{"formula": "4H-germanium", "case": "(0001) face, 13.1 Å film, hydrogen-capped", "xc": "PET-MAD-S 1.6 (machine-learned potential)", "excess energy per unit surface area vs. the bulk and free H₂ molecules [J/m^2]": 0.343}
{"formula": "2H-SiC", "sg": "P63mc", "case": "(10-10) surface, 16.0 Å film, hydrogen-capped", "xc": "PBE", "remark": "doubtful: it includes the strain energy of another functional's geometry", "excess energy per unit surface area vs. the bulk and free H₂ molecules [J/m^2]": -0.071}